{"formula": "hexagonal Nb3Te4", "sg": "P63/m, hexagonal", "case": "temp. 300 K", "xc": "r2SCAN+rVV10", "phonon frequency below which 50% of the heat is carried [cm^-1]": 38, "phonon frequency below which 90% of the heat is carried [cm^-1]": 98}
{"formula": "tetragonal Zn5Al2S8", "sg": "I-4m2, tetragonal", "case": "temp. 300 K", "xc": "r2SCAN", "phonon frequency below which 50% of the heat is carried [cm^-1]": 45, "phonon frequency below which 90% of the heat is carried [cm^-1]": 87}
{"formula": "Ag3Sn2Ge3P6", "sg": "I-43m", "case": "at 600 K", "xc": "r2SCAN", "phonon frequency below which 50% of the heat is carried [cm^-1]": 34, "phonon frequency below which 90% of the heat is carried [cm^-1]": 285}
{"formula": "HfO2", "sg": "Pmn21", "case": "at 600 K", "xc": "r2SCAN", "phonon frequency below which 50% of the heat is carried [cm^-1]": 75, "phonon frequency below which 90% of the heat is carried [cm^-1]": 349}
{"formula": "monoclinic Ba3Sb2S7", "sg": "C2/c, monoclinic", "case": "temp. 300 K", "xc": "r2SCAN+rVV10", "phonon frequency below which 50% of the heat is carried [cm^-1]": 27, "phonon frequency below which 90% of the heat is carried [cm^-1]": 54}
{"formula": "monoclinic LiNi2P3O10", "sg": "P21/m, monoclinic", "case": "temp. 600 K", "xc": "r2SCAN+U", "phonon frequency below which 50% of the heat is carried [cm^-1]": 72, "phonon frequency below which 90% of the heat is carried [cm^-1]": 209}
{"formula": "monoclinic BaAu2GeSe2S2", "sg": "C2, monoclinic", "case": "temp. 300 K", "xc": "r2SCAN+rVV10", "phonon frequency below which 50% of the heat is carried [cm^-1]": 26, "phonon frequency below which 90% of the heat is carried [cm^-1]": 63}
{"formula": "orthorhombic Tb2SnS5", "sg": "Pbam, orthorhombic", "case": "temp. 600 K", "xc": "r2SCAN", "phonon frequency below which 50% of the heat is carried [cm^-1]": 50, "phonon frequency below which 90% of the heat is carried [cm^-1]": 147}
{"formula": "kappa-Ga2O3", "sg": "Pna21, orthorhombic", "case": "temp. 600 K", "xc": "r2SCAN", "phonon frequency below which 50% of the heat is carried [cm^-1]": 59, "phonon frequency below which 90% of the heat is carried [cm^-1]": 259}
{"formula": "Ho2Si2O7", "sg": "Pnma", "case": "at 600 K", "xc": "r2SCAN", "phonon frequency below which 50% of the heat is carried [cm^-1]": 52, "phonon frequency below which 90% of the heat is carried [cm^-1]": 139}
{"formula": "orthorhombic BaCaZnSb2", "sg": "Cmc21, orthorhombic", "case": "temp. 600 K", "xc": "r2SCAN+rVV10", "phonon frequency below which 50% of the heat is carried [cm^-1]": 41, "phonon frequency below which 90% of the heat is carried [cm^-1]": 110}
{"formula": "hexagonal CaAs", "sg": "P-62m, hexagonal", "case": "temp. 300 K", "xc": "r2SCAN+rVV10", "phonon frequency below which 50% of the heat is carried [cm^-1]": 57, "phonon frequency below which 90% of the heat is carried [cm^-1]": 133}